Computed values

DFT-PBE predicts that VTaN2 (space group P-6m2) has a formation energy of -1.32 eV per atom.
rev-vdW-DF2 gives HfMoSe3Te (space group P3m1) a formation energy of -0.72 eV per atom.
In the lab, FeBr2 (P-3m1) shows a formation enthalpy of -60.02 kcal/mol (298 K). vdW-DF predicts that CdI2-type iron dibromide has a formation energy of -0.81 eV per atom.
PET-OMat-S (machine-learned potential) predicts that NiAgAsI (space group R3m) has a formation energy of 0.02 eV per atom.
DFT-PBEsol gives Ti3CN2 (space group P-3m1) (remark: doubtful: it includes the strain energy of another functional's geometry) a formation energy of -1.59 eV per atom.
SCAN predicts that Ti2HfPb3O9 (space group Pmm2) (remark: doubtful: it includes the strain energy of another functional's geometry) has a formation energy of -2.68 eV per atom.
PBE+U predicts that Mg2Cr2MnO8 (space group Pmn21) has a formation energy of -2.32 eV per atom.
SCAN gives NiPt3Ti4Ge4 (space group R3m) a formation energy of -1.08 eV per atom.
PET-OMAD-S (machine-learned potential) gives TaNbGe2Si2 (space group Cm) a formation energy of -0.41 eV per atom.
PBE+D3(BJ) predicts that Cs2AuSbBr6 (space group P4/mmm) (remark: doubtful: it includes the strain energy of another functional's geometry) has a formation energy of -1.18 eV per atom.
DFT (r2SCAN) gives HfCu3TlSe4 (space group P-43m) (remark: doubtful: it includes the strain energy of another functional's geometry) a formation energy of -0.52 eV per atom.
PET-OMAD-S (machine-learned potential) gives ReMoTe4 (space group P-6m2) (remark: doubtful: it includes the strain energy of another functional's geometry) a formation energy of 0.01 eV per atom.
DFT (r2SCAN) predicts that Nb2CGe (space group R-3m) has a formation energy of -0.50 eV per atom.
DFT-PBEsol predicts that Ga9ScLa2 (space group P-3m1) has a formation energy of -0.49 eV per atom.
DFT-PBE gives InSc2N3 (space group I4/mmm) a formation energy of -1.14 eV per atom.
DFT (r2SCAN) gives TaNbC2 (space group P4/mmm) a formation energy of -0.72 eV per atom.